| compound | space group | method | Ca 3d projected DOS at the Fermi level (states/eV per Ca atom) | La 5d projected DOS at the Fermi level (states/eV per La atom) | La 4f projected DOS at the Fermi level (states/eV per La atom) | Si 3p projected DOS at the Fermi level (states/eV per Si atom) |
|---|---|---|---|---|---|---|
| CaLa2Si6 | P6/mmm | r2SCAN | 0.30 | 0.56 | 0.24 | 0.36 |